Calculated properties

When the reaction SiH2Cl* → SiHCl* + H* (decomposition of an adsorbed fragment; the group's H moves to a surface Si atom that is three or more bonds from its site, and its Si atom bonds to a surface Si atom that is two bonds from its site) at the two atoms of one dimer (Si-SiH2Cl and Si-Cl) on otherwise clean Si (001)-2×1 surface with −1.5% in-plane lattice strain (slab model with a 2.29 nm² lateral cell) is calculated with r2SCAN+rVV10 (remark: this method missed its lab check on barriers; a bare dimer is flat rather than buckled in some state; a spin crossing wasn't calculated; the reference surface relaxed to a lower form), the activation energy is 0.96 eV and the reverse activation barrier Ea(rev) is 1.48 eV.
We ran RPBE//rev-vdW-DF2 on the surface reaction of adsorbed Si₂H₆ with adsorbed F, giving adsorbed SiH₃SiH₂ and HF, on Si-terminated tetragonal MoSi₂(112) carrying 14.5 pre-adsorbed F per nm² (slab area 1.24 × 10⁻¹⁴ cm² per cell) (remark: the layer has a lower arrangement that the search missed; the barrier may be too high, as the path starts above the reactants' lowest state; the surface itself rearranges; the layer rearranges into a higher form than its reference, and a lower one may exist; may include a further rebuilding of the surface) and found that its ETS(covered) − ETS(clean), both relative to the gas phase is 2.29 eV.
When substitutional Ge on the La site adjacent to an O self-interstitial in A-type lanthanum sesquioxide (charge +2, spin 1/2, about C1 symmetry, nucleus: O with 1 O at 1.32 Å and 3 La at 2.58 to 3.27 Å, part of the defect and with the most spin) is calculated with r2SCAN on HSE06 geometries (remark: in a test radical the isotropic part was over 25% off the all-electron value), the ¹⁷O hyperfine coupling (Axx + Ayy + Azz)/3 is -68.2 MHz and the axial component of the ¹⁷O hyperfine tensor, (A∥ − A_iso)/2 is -89.2 MHz.
We ran r2SCAN+rVV10 on the ligand transfer F* + Sn(CH3)4 → CH3* + SnF(CH3)3, which hands CH3 to a top Si atom (originally bonded to 3 O and 1 F) on SiO₂(101) (α-cristobalite) with 4.9 F nm⁻² (periodic surface cell, 1.63 nm² in area) (remark: not checked against measurements) and found that its adsorption energy before reaction (negative if bound) is -0.42 eV, its energy of the separated products relative to the separated reactants is 0.24 eV, its reaction energy from the separated reactants to the adsorbed products, before desorption is -0.34 eV and its E_des(product) is 0.58 eV.
When Cl on O's site in amorphous InGaZnO4 of low density (4.75 g/cm³) (at an O site originally bonded to Zn at 1.95 Å, Zn at 2.00 Å, Zn at 2.05 Å, In at 2.06 Å) is calculated with r2SCAN meta-GGA (remark: a learned potential made the glass; not checked against measurements; one site in one model; one of its charges may have a lower form; includes a lasting rearrangement of the glass; in a larger cell the conduction band may take its electrons), the transition level ε(+/-) measured down from the CBM is -0.41 eV.
We ran HSE06 hybrid DFT on oxygen vacancy near the HfO₂/GaN(0001) interface (depth 3.9 Å in a-HfO₂ from interface 2 with the N face (000-1) of GaN, site with 4 Hf neighbours) (remark: one site in one model; a metastable level; this method missed its lab check) and found that its ε(+1/0) − E_VBM, GaN is 2.67 eV, its trap level (+1/0) below EC of GaN is 0.54 eV, its defect level (+1/0) above EV of a-HfO₂ is 3.55 eV and its depth of the (+1/0) defect level below the conduction band edge of amorphous HfO₂ is 2.01 eV.
We ran r2SCAN with HSE06 band edges on H in an interstitial position in ordered inverse spinel dizinc stannate (P4₁22, tetragonal) (remark: a lower state may be missing) and found that its maximum stable charge state is 1 e and its lowest stable charge state q is 0.00 e.
We ran DD-PBE0 on HSE06 geometries on a vacancy on the O sublattice adjacent to H in an interstitial position in theta-aluminum(III) oxide (charge 0, spin 1/2, on the O site with 3 Al at a mean 1.79 Å, about Cs symmetry, nucleus: Al with 6 O at 1.85 to 2.00 Å, 3.25 Å from the atom with the most spin, mean of 2 alike) (remark: this charge is never the stable one; the isotropic part lacks core polarization) and found that its isotropic component of the aluminum-27 hyperfine interaction is 16.3 MHz and its ²⁷Al dipolar hyperfine coupling b (A∥ = a_iso + 2b) is 1.15 MHz.
When a 4-atom In cluster on the bare, p(2×2)-reconstructed Ge(100) surface with buckled dimers (unreacted with the surface) is calculated with DFT (PBEsol) (remark: the same calculation in r2SCAN+rVV10 missed its lab check; may include a change of the surface itself), the flat-lying to heaped or upright conversion energy is 1.32 eV.
We ran LC-ωPBE-D3(BJ)/SMD//B3LYP-D4 on the gallium silicate model compound SiF₃-OGa(OH)₂(H₂O) undergoing H₃PO₄-facilitated Si–O hydrolysis in water (3 additional explicit water molecules, 1 M etchant, associative mechanism) (remark: this method missed its lab check; the vibrations don't confirm a saddle; the metal has fewer neighbors than in many solids, so may react far more easily than its film; the metal may hold too few waters; forms with a further bridge, which can be much lower, were left out) and found that its free energy of activation ΔG_act (25 °C, max. rise from reactants or any prior minimum, even off-path) is 38.2 kJ/mol and its decadic logarithm of the Eyring–Polanyi rate per bond in s⁻¹ at 25 °C with etchant at 1 mol dm⁻³ is 6.1.
We ran HSE06 hybrid DFT on an Ge-for-Ga substitution at a Ga dangling bond with three N back-bonds near the interface of SiO₂ on polar GaN surfaces (distance from interface 1 0.6 Å, within GaN, (0001) Ga-face in contact with SiO₂) (remark: one site in one model; a hybrid's energy for a metal is a doubtful reference; not checked against measurements) and found that its passivation reaction energy (negative if exothermic) exchanging atoms with Ge and α-Ga (Fermi level at mid-gap of GaN) is 1.24 eV.
We ran DD-PBE0 on HSE06 geometries on Ge on Al's site next to interstitial H in wurtzite AlN (P63mc) (charge +1, spin 1/2, about Cs symmetry) (remark: this charge is never the stable one) and found that its combined contribution of all aluminum atoms to the net spin magnetisation is 0.07 electrons, its combined contribution of all germanium atoms to the net spin magnetisation is 0.00 electrons, its combined contribution of all hydrogen atoms to the net spin magnetisation is 0.54 electrons and its combined contribution of all nitrogen atoms to the net spin magnetisation is 0.39 electrons.
When substitutional C on the O site adjacent to substitutional N on the O site in beta-gallium sesquioxide (charge +1, at a 3-fold site of O, C1 symmetry, local vibrational mode: the highest of 2, mainly a stretch of N-C) is calculated with HSE06 at r2SCAN's lattice (remark: its lab check passed, but had no case like this), the harmonic frequency is 1521 cm^-1.
When a surface Hf atom (bonded to 6 O, and to N of the adsorbate; 1.1 Å below the adsorbate-free surface's top heavy atom; one of 2 alike) beside the adsorbed product of the step O-H* + Ta(NMe2)5 → O-Ta(NMe2)4* + HNMe2 on hydroxylated (001) surface of monoclinic HfO₂ with 7.6 bridging OH groups per nm² (at a coverage of 0.95/nm²) is calculated with r2SCAN+rVV10 (remark: the product may have lower forms), the distance from Hf to its nearest bonded O neighbour is 2.06 angstrom, the longest Hf–O bond length is 2.25 angstrom and the Hf–N(ads) bond length is 2.32 angstrom.
We ran rev-vdW-DF2 on Zn_Ti in Ti₅Si₃(0001) (Si/Ti-terminated, site depth 1.1 Å) (Zn displaced from the lattice site after relaxation) (remark: this method missed its lab check on pure metals) and found that its Zn-for-Ti substitution energy vs. solid zinc and titanium is 1.67 eV and its E_seg (vs. equivalent site 3.8 Å deep, negative when this site is preferred) is 0.10 eV.
We ran HSE06 on r2SCAN geometries on Ga on Al's site at the Al core of the 30° Shockley partial in AlSb (F-43m) (Burgers vector 1/6⟨112⟩, line along ⟨110⟩, glide plane (111), core structure: glide set, with its core atoms paired along the line, one defect per 17.5 Å of line) (remark: the same calculation in r2SCAN missed its lab check in Si) and found that its binding energy to the dislocation (positive = attractive) at a Fermi level 0.28 eV above the VBM is 0.18 eV and its binding energy to the dislocation (positive = attractive) at a Fermi level 1.35 eV above the VBM is 0.18 eV.
We ran r2SCAN with semicore states on a Ga atom (bonded to 4 O at 1.79 to 1.88 Å) in amorphous In-Ga oxide (In:Ga = 1:5) (defect-free, quenched sample 6) (remark: such values missed their lab check; a learned potential made the glass) and found that its nuclear quadrupole coupling constant C_Q of ⁷¹Ga is -16.5 MHz.
When hexagonal InN (P63mc) with S substituting for 6.25% of the N atoms (2.0×10²¹ cm⁻³) (neutral dopants in a periodic supercell, undoped r2SCAN lattice parameters, without SOC) is calculated with TASK on r2SCAN geometries (remark: the same calculation in HSE06 missed its lab check), the Fermi level relative to the valence band maximum is 2.593 eV, the increase in the optical gap ΔEg,opt is 2.282 eV, the electron optical mass is 0.529 m0 and the Drude plasma frequency is 2.29 eV.
We ran HSE06 hybrid DFT on substitutional As on the Si site adjacent to substitutional P on the C site in 4H-carborundum (P6₃mc, hexagonal) (C at the h site, Si at the k site, total moment 0 μB for q = +2 and 1 μB for q = +1, metastable geometry for q = +2) (remark: the same atoms are lower as another defect; one charge is never the lowest (negative U); the pair isn't bound at some charges; from an extrapolated curve; such barriers missed their lab check, and real ones can be far lower) and found that its classical e⁻ capture barrier (CCD curve crossing, q_initial = +2) is 0.01 eV, its electron capture barrier from Marcus theory (initial charge state +2) is 0.00 eV and its ΔEb for h⁺ capture (Marcus), initial charge state +1 is 1.46 eV.
We ran r2SCAN meta-GGA on an O atom (bonded to 2 In and 2 Zn; 3.90 Å from the defect) at interstitial H (charge +1; as a hydroxyl; nearest metals Zn at 2.4 Å, Zn at 2.4 Å, Zn at 2.6 Å, Zn at 2.6 Å and In at 2.6 Å) in amorphous In-Zn oxide (In:Zn = 1:3) (remark: such values missed their lab check; a learned potential made the glass) and found that its C_Q(¹⁷O) is 0.40 MHz and its ηQ is 0.57.
When a Ga atom (bonded to 4 O; 3.20 Å from the defect) at an O vacancy with one H 2.8 Å away (charge -1; as H on metal; the missing O was bonded to 2 Ga and 1 Zn; the metals nearest to the vacant site are Ga at 1.5 Å, Zn at 1.9 Å, Ga at 2.1 Å, Zn at 3.3 Å and Ga at 3.4 Å) in amorphous Ga-Zn oxide (Ga:Zn = 1:1) is calculated with r2SCAN meta-GGA (remark: not checked against measurements; a learned potential made the glass; metals trap two of the electrons; without the cell's charged background, about 0.2 eV higher per unit of positive charge; with the core hole its sign may differ), the Ga 1s binding energy shift without final-state effects, relative to the Ga average in the defect-free film is -0.14 eV and the initial-state Ga 1s core-level binding energy shift relative to the same atom in the defect-free structure is -0.11 eV.
When the reaction MoO2(acac)2* → MoO2(acac)* + acac* on Mo(321) precovered with 1.2 acac per nm² (1.67 nm² cell, acac: acetylacetonate) is calculated with rev-vdW-DF2 (remark: the barrier may be far too high, as the path may not begin at the reactant's lowest pose; DFT didn't follow the whole path), the breaking Mo-O bond distance at the TS is 2.14 angstrom, the absolute value of the transition-state imaginary frequency, frozen slab is 70 cm^-1, the Q_ads^TS (Bader, net) is -2.47 e and the ZPE difference between transition state and initial state is 0.03 eV.
When an H atom (neighbours In at 1.85 Å (which has 5 O), In at 1.95 Å (5 O); nearest O at 2.49 and 2.63 Å; H at 2.08 Å) at an O vacancy holding two H (charge 0; as two H on metals; the missing O was bonded to 3 In and 1 Ga; nearest metals Ga at 2.1 Å, In at 2.2 Å, In at 2.2 Å, In at 2.3 Å and In at 3.6 Å) in amorphous indium gallium oxide with an atomic In:Ga ratio of 3:1 is calculated with r2SCAN meta-GGA (remark: such values missed their lab check, which had only other elements; a learned potential made the glass), the ²H quadrupole coupling constant C_Q is 0.071 MHz and the ηQ is 0.03.
We ran PBEsol ΔSCF on r2SCAN+rVV10 geometries on an O atom (bonded to C, and to Ir of the surface) of intact adsorbed EtCOOH on Ir(111) slab with a p(2×2) array of O adatoms in threefold fcc positions (¼ monolayer) (at a coverage of 0.98/nm²) (remark: its lab check passed, but had no case like this; at best metastable, as a reacted form is lower) and found that its O 1s core-level binding energy relative to EF (calibrated against one experimental peak) is 532.09 eV.